DFT results

Be-Sn co-doped wurtzite GaN with 4.17% Be and 4.17% Sn on the cation sites, fully relaxed Ga44Be2Sn2N48 supercell, one special quasi-random structure | DFT-LDA (remark: not checked against measurements) | longitudinal sound speed along c at open circuit: 8.07 km/s
the reaction RhO(CH2CHCHCH2)* → RhO* + CH2CHCHCH2* on Rh(211) | harmonic transition-state theory on rev-vdW-DF2 (remark: this method missed its lab check on barriers) | log10 of the forward rate constant in s⁻¹ (200 °C): 9.5 | log10 of the forward rate constant in s⁻¹ (300 °C): 10.2 | log10 of the forward rate constant in s⁻¹ (400 °C): 10.6 | log10 of the backward rate constant in s⁻¹ (300 °C, per site at unit coverages): 5.8
5-layer MoS2 slab with the stacking sequence AbA BcB AbA CaC AcA, atomic planes listed from the bottom, A/B/C for anions and a/b/c for cations | optB86b-vdW (remark: not checked against measurements) | valence band maximum relative to the vacuum above: -5.429 eV | conduction band minimum relative to the vacuum above: -4.486 eV
Ir(111)-(2×2) with 0.25 ML of O in fcc sites, F atom (bonded to Ir of the surface; one of 2 alike) of reacted SF4 (split into F2OS (with O from the slab, on Ir) and 2 × F (on Ir)), adsorption density 0.98 nm⁻² | r2SCAN ΔSCF on r2SCAN+rVV10 geometries (remark: its lab check passed, but had no case like this; other products may be lower) | core-level F 1s binding energy (from the Fermi level, calibrated to one measured line): 681.84 eV
the reaction MoO2Br2* → MoO2Br* + Br* on Mo(110) | RPBE//rev-vdW-DF2 (remark: it probably has a faster way to split) | activation barrier from the adsorbed reactant: 0.23 eV | energy of the transition state relative to the gas-phase reactant: -3.07 eV
amorphous In-Ga mixed oxide with a molar In-to-Ga ratio of 3:1, O atom (bonded to 3 In and 1 Ga at 1.90 to 2.48 Å), melt-quench model no. 2, without defects | LAK on r2SCAN geometries (remark: such values missed their lab check; a learned potential made the glass) | quadrupole coupling C_Q of ¹⁷O: -2.26 MHz
gaseous CH3NCHC(CH2)OH, N2 bath gas at 100 Pa, reactant at 10 Pa | unimolecular rate theory on PBE0-D3(BJ) (remark: the same calculation in ωB97M-V missed its lab check on main-group rates; faster routes may be missing) | log10 of an upper bound on the total one-step unimolecular decomposition rate in s⁻¹ (100 °C): -27.4 | log10 of an upper bound on the total one-step unimolecular decomposition rate in s⁻¹ (200 °C): -17.6 | log10 of an upper bound on the total one-step unimolecular decomposition rate in s⁻¹ (300 °C): -11.2 | log10 of an upper bound on the total one-step unimolecular decomposition rate in s⁻¹ (400 °C): -6.6 | temperature at which an upper bound on the total one-step unimolecular decomposition rate reaches 0.01 s⁻¹: 550 °C
amorphous Ga-Zn mixed oxide with a molar Ga-to-Zn ratio of 1:2, Zn atom (bonded to 4 O at 1.96 to 2.12 Å), melt-quench model no. 1, without defects | HSE06 on r2SCAN geometries (remark: such values missed their lab check; a learned potential made the glass) | quadrupole coupling C_Q of ⁶⁷Zn: 5.2 MHz
aqueous cleavage of the Si-N bond of Si(SiH3)(NH2)2-NHSiH3 (a cluster model of silicon-rich nitride) by OH⁻, microsolvated by 3 extra waters, 1 mol/L etchant, associative route | LC-ωPBE-D3(BJ)/SMD//B3LYP-D4 (remark: this method missed its lab check; ωB97M-V's Si-N barriers are far below those from measured etch rates) | Gibbs energy barrier at 25 °C (largest rise from the reactants or any minimum reached first): 56.4 kJ/mol | log10 of the Eyring rate per bond in s⁻¹ (25 °C, 1 mol/L of etchant): 2.9
monoclinic hafnium oxide, hydrogen-aluminum pair (H_{i}–Al_{Hf}), q = 0 | r2SCAN meta-GGA (remark: such values missed their lab check) | initial-state O 1s binding-energy shift from the perfect crystal (one atom 2.9 Å from the defect's centre): -0.02 eV | initial-state O 1s binding-energy shift from the perfect crystal (one atom 3.1 Å from the defect's centre): 0.04 eV | initial-state O 1s binding-energy shift from the perfect crystal (one atom 3.2 Å from the defect's centre, the lower in value of 2 sorts there): 0.00 eV | initial-state O 1s binding-energy shift from the perfect crystal (one atom 3.2 Å from the defect's centre, the higher in value of 2 sorts there): 0.08 eV | initial-state O 1s binding-energy shift from the perfect crystal (one atom 3.5 Å from the defect's centre): 0.09 eV | initial-state O 1s binding-energy shift from the perfect crystal (one atom 5.8 Å from the defect's centre): -0.18 eV
(101) surface of α-cristobalite SiO2 with 4.9 NH2 groups per nm², band of the antisymmetric N-H stretch of hydrogen-bonded NH2 bonded to Si (one mode per cell) at the reacting site after the step N-H* + Hf(NEtMe)4 → N-Hf(NEtMe)3* + HNEtMe, simulation cell of 1.6 nm² | GGA-PBEsol (remark: not checked against measurements; one of several forms of this termination; the product may have lower forms) | infrared intensity (per cell, field normal to the surface): 51 km/mol
paratellurite (tellurium dioxide), sodium interstitial (Na_{i}), under the most favourable growth conditions for the dopant, Δμ_Na = -2.63 eV relative to the elemental phase | r2SCAN with HSE06 band edges (remark: a lower state may be missing; not checked against measurements) | formation energy with Fermi level at valence band top (charge +1): -0.46 eV | formation energy with Fermi level in mid gap: 1.63 eV
electron-impact cracking of AlF2(NH2) gas to AlF2⁺ + NH2 + 2e⁻ | PBE0-D3(BJ)//ωB97X-D3(BJ) (remark: not checked against measurements) | thermochemical threshold energy at 0 K: 13.20 eV
V_O defect in amorphous Ga2O3, 180-atom cell, configuration 7, Fermi energy at the conduction band edge, ½O2 reference | HSE06 (relaxed in HSE06) (remark: a learned potential made the glass; not checked against measurements; corrected for the glass's own relaxation) | formation energy at the most stable site (charge 0): 2.65 eV
CH3CHCHC(CH3)O adsorbed on the Al/Rh-terminated RhAl(110) surface | rev-vdW-DF2 | zero-point energy change on adsorption: 0.02 eV | net Bader charge on the adsorbate: -0.85 e | work function change on adsorption (one adsorbate per 1.01 nm²): -0.60 eV | highest harmonic wavenumber of the adsorbate: 3035 cm-1
the gas-phase dissociative electron attachment e⁻ + InS → In⁻ + S | CCSD(T)//ωB97X-D3(BJ) (remark: not checked against measurements; an atom's spin-orbit lowering may be too small) | thermochemical threshold energy at 0 K: 2.69 eV
an isolated pair of neutral Se and Hg atoms, lowest electronic state found, relative to the separate atoms | scalar-relativistic PBE0 (remark: not checked against measurements) | interaction energy (1.4 Å apart): 36.20 eV | interaction energy (1.5 Å apart): 22.90 eV | interaction energy (1.6 Å apart): 14.24 eV | interaction energy (1.8 Å apart): 4.938 eV | interaction energy (2 Å apart): 1.190 eV | interaction energy (2.2 Å apart): -0.086 eV
amorphous InGaZnO4 generated with a cooling rate of 270 K/ps, metal with the most spin at an O vacancy (charge +1) | HSE06 on r2SCAN geometries (remark: not checked against measurements; a learned potential made the glass; this method's Ga and In couplings were 30 to 70% too small in two measured radicals; the isotropic part lacks core polarization; such forms are almost never the stable ones; most sites may ionize in a larger cell; some sites aren't minima in HSE06) | isotropic ¹¹⁵In hyperfine coupling (mean over 13 sites where that is In): 3189 MHz | isotropic ¹¹⁵In hyperfine coupling (lowest of 13 sites where that is In): 1656 MHz | isotropic ¹¹⁵In hyperfine coupling (highest of 13 sites where that is In): 5603 MHz | scatter (1σ) of the isotropic ¹¹⁵In hyperfine coupling (over 13 sites where that is In): 1340 MHz | isotropic ¹¹⁵In hyperfine coupling (mean over the 9 sites where it's bonded to 4 O): 3213 MHz | isotropic ¹¹⁵In hyperfine coupling (mean over the 3 sites where it's bonded to 5 O): 3417 MHz
rock salt Ga0.75Sc0.25N with O on 6.25% of the anion sites and compensating vacancies on 2.08% of the cation sites, stress-free, one quasi-random Ga35Sc12N45O3 cell | DFT-LDA (remark: not checked against measurements) | lattice constant a: 4.253 Å
gaseous GeN, name: germanium mononitride | binary-encounter-Bethe (BEB) theory on Hartree-Fock orbitals with an ωB97M-V threshold (remark: not checked against measurements) | electron-impact ionization rate coefficient (Maxwellian electrons, kT = 2 eV): 2.1e-16 m³/s | electron-impact ionization rate coefficient (Maxwellian electrons, kT = 3 eV): 1.5e-15 m³/s | electron-impact ionization rate coefficient (Maxwellian electrons, kT = 5 eV): 8.8e-15 m³/s | electron-impact ionization rate coefficient (Maxwellian electrons, kT = 10 eV): 4e-14 m³/s
Ir/NiAl(110) (single adatom, bare surface) | rev-vdW-DF2 (remark: the same calculation in r2SCAN+rVV10 missed its lab check on metal adatoms) | adsorption energy from the free atom (negative if bound): -5.950 eV
germanium (Ge) (Fd-3m), slip by 1/6[11-2] on the (111) plane, glide-set plane, 2% in-plane biaxial tension | LDA on r2SCAN geometries (remark: not checked against measurements) | unstable stacking fault energy (relaxed only along the normal): 1425 mJ/m² | fault energy after the whole slip (relaxed only along the normal): 84.1 mJ/m²
dissociation of adsorbed cyclo[CH(SiH)CHCHCHCH] into adsorbed Cp and SiH on Si-terminated PtSi(011) (lattice parameters b < a < c) | r2SCAN+rVV10//rev-vdW-DF2 (remark: the same calculation in rev-vdW-DF2 missed its lab check) | activation barrier from the adsorbed reactant: 0.93 eV
wurtzite GaN with Sc on 4.17% of the cation sites, stress-free, one quasi-random Ga46Sc2N48 cell, single domain | GGA-PBEsol (remark: not checked against measurements) | elastic constant C11: 332 GPa | elastic constant C12: 129 GPa | elastic constant C13: 98 GPa | elastic constant C33: 359 GPa | elastic constant C44: 88 GPa